a-InGaZnO4 (cooling rate 3 K/ps), H atom (neighbours In at 1.73 Å (which has 4 O); nearest O at 2.50 and 2.82 Å) at an O vacancy holding two H (charge 0; as two H on metals; the missing O was bonded to 1 In, 1 Ga and 1 Zn; nearest metals Zn at 2.1 Å, In at 2.1 Å, Zn at 2.7 Å, Ga at 3.0 Å and Ga at 3.1 Å) | HSE06 on r²SCAN geometries (remark: such values missed their lab check, which had only other elements; a learned potential made the glass) | quadrupolar coupling C_Q(²H): 0.060 MHz | EFG asymmetry parameter η: 0.01